First-principles data

| Formula | Symmetry | Method | Calculated least direct gap [eV] | Density [g/cm³] |
|---|---|---|---|---|
| monoclinic InAs3O6 | P2_1, #4 | HSE06 | 4.14 | 3.84 |